Calculated properties

* Ba2CaSn3O9 [P4/mmm], on the lattice of Ba2CaTi3O9: PBE mh* (harmonic average over directions) 2.295 mₑ
* HfSnS3Se [P3m1], +1.2% uniaxial strain along [1-100]: optB88-vdW mh* (harmonic average over directions) 0.319 mₑ